DFT results

According to PBE0-D3(BJ)//ωB97X-D3(BJ), the gas-phase dissociation S(OH)(OiPr) → S(OH) + OiPr (remark: not checked against measurements) has a bond cleavage energy at 0 K of 2.68 eV. At the ωB97M-V//ωB97X-D3(BJ) level, the gas-phase dissociation GaEt → Ga + C2H5 (remark: not checked against measurements) shows a bond cleavage energy at 0 K of 2.39 eV. At the CCSD(T)//ωB97X-D3(BJ) level, gas-phase BFI fragmenting into BI and atomic fluorine (remark: not checked against measurements) shows a bond cleavage energy at 0 K of 5.50 eV. According to CCSD(T)//ωB97X-D3(BJ), the gas-phase dissociation TeH(vinyl) → TeH + C2H3 (remark: not checked against measurements) has a bond cleavage energy at 0 K of 2.56 eV. At the r2SCAN-D4//ωB97X-D3(BJ) level, the gas-phase dissociation As(iPr)Cl2 → AsCl2 + iPr (remark: not checked against measurements) shows a bond cleavage energy at 0 K of 2.24 eV. At the CCSD(T)//ωB97X-D3(BJ) level, the gas-phase dissociation MoOFCl → MoFCl + O (remark: not checked against measurements; some of this molecule's thresholds have a large triples correction) shows a bond cleavage energy at 0 K of 6.85 eV. According to r2SCAN-D4//ωB97X-D3(BJ), gas-phase CrO2Br fragmenting into CrO2 and atomic bromine (remark: not checked against measurements) has a bond cleavage energy at 0 K of 3.49 eV. At the PBE0-D3(BJ)//ωB97X-D3(BJ) level, gas-phase TiFCl3 fragmenting into TiFCl2 and atomic chlorine (remark: not checked against measurements) shows a bond cleavage energy at 0 K of 3.83 eV.